Calculated properties

According to LAK, GaSb (R-3m, No. 166) has a near-Fermi-level density of states (DOS, window half-width ≈ 0.2 eV) of 0.470 states/eV per atom and a ⟨vF⟩ of 13.99 10⁵ m/s.
At the r2SCAN+rVV10 level, Hf4CN3 (Pm-3m, No. 221) (+1% (001) biaxial strain, out-of-plane dimension fixed) shows a near-Fermi-level density of states (DOS, window half-width ≈ 0.2 eV) of 0.263 states/eV per atom.
At the GGA-PBEsol level, A15 Nb3Pt (+1.5% biaxial strain parallel to (111)) shows a near-Fermi-level density of states (DOS, window half-width ≈ 0.2 eV) of 1.218 states/eV per atom, a ΔE vs. the undeformed cell of 6.595 meV/atom and a mean in-plane stress σ∥ (positive = tensile) of 4.226 GPa.
At the GGA-PBE level, GdFePt (Imma) (+2.4% biaxial strain in the (001) plane, other dimensions held) shows a near-Fermi-level density of states (DOS, window half-width ≈ 0.2 eV) of 0.896 states/eV per atom, a DOS spin polarization near EF of -48.06 %, a maximum local spin moment of 6.655 Bohr magnetons, a ΔE vs. the undeformed cell of 16.73 meV/atom and a mean in-plane stress σ∥ (positive = tensile) of 6.015 GPa.
According to rSCAN, Ti3AlC (Pm-3m) has a near-Fermi-level density of states (DOS, window half-width ≈ 0.2 eV) of 0.568 states/eV per atom.
According to r²SCAN, ZrW3C4 (R-3m, No. 166) has a near-Fermi-level density of states (DOS, window half-width ≈ 0.2 eV) of 0.401 states/eV per atom, a Hill shear modulus of 186.8 GPa, an aggregate Young's modulus Y (VRH) of 473.6 GPa, a second-order elastic constant C11 of 569.5 GPa, a second-order elastic constant C12 of 200.3 GPa and a second-order elastic constant C13 of 246.7 GPa.
At the DFT-LDA level, 1T-PtSe2 (P-3m1, No. 164) (remark: doubtful) shows a near-Fermi-level density of states (DOS, window half-width ≈ 0.2 eV) of 0.245 states/eV per atom and a ⟨vF⟩ of 4.525 10⁵ m/s.
According to GGA-PBE, SrCaFeNbO6 (F-43m) (at 10 GPa) (remark: doubtful) has a near-Fermi-level density of states (DOS, window half-width ≈ 0.2 eV) of 0.370 states/eV per atom, a DOS spin polarization near EF of -100 % and a maximum local spin moment of 0.916 Bohr magnetons.
At the GGA-PBE level, NbWSi4 (C2/m) shows a near-Fermi-level density of states (DOS, window half-width ≈ 0.2 eV) of 0.264 states/eV per atom.
At the WC level, AuAg3In (R3m) (remark: doubtful) shows a near-Fermi-level density of states (DOS, window half-width ≈ 0.2 eV) of 0.325 states/eV per atom.
According to DFT-LDA, IrNiSi2 (Pmn21) has a near-Fermi-level density of states (DOS, window half-width ≈ 0.2 eV) of 0.183 states/eV per atom.
According to GGA-PBE, ordered HgS0.5Se0.5 (R-3m, No. 166) (lattice fixed to that of Pb2SSe) has a near-Fermi-level density of states (DOS, window half-width ≈ 0.2 eV) of 0.627 states/eV per atom and a ⟨vF⟩ of 3.712 10⁵ m/s.